Computed values

Within r2SCAN, Ba2AmTaO6 in C2/m, no. 12 is found to have a valence-band hole effective mass at an angle of 4° to c of 2.7 m_0, a hole mass along the b-axis of 3.0 m_0 and a m_h* (4° from a*) of 10 m_0.